First-principles data

Compound; Case; Functional; Remark; Frequency ν of the softest of the three localized O modes with the host held fixed [cm-1]; Middle of the three vibrational frequencies of O (host atoms fixed) [cm-1]; Wavenumber ν̃ of the highest of three localised oxygen vibrations in a static lattice [cm-1]
O at a subsurface interstitial site of the Co/Si-terminated CoSi2(110) surface; 8 O adatoms per cell (9.9 nm⁻²), the most weakly bound one moved to its preferred site between 2.15 and 4.3 Å deep while the rest remain adsorbed; rev-vdW-DF2; -; 217; 619; 691
Ru(10-10) with subsurface interstitial O; O coverage 10.1 atoms/nm² (7 per cell), most weakly bound atom at its most stable subsurface site within 2.15 Å of the surface, the rest staying adsorbed; rev-vdW-DF2; -; 550; 580; 657
Pt(111) with subsurface interstitial O; O coverage 14.8 atoms/nm² (7 per cell), most weakly bound atom at its most stable subsurface site within 2.15 Å of the surface, the rest staying adsorbed; rev-vdW-DF2; "a host atom moved far off its site; metastable, as a structure with a displaced host atom lies lower"; 436; 620; 659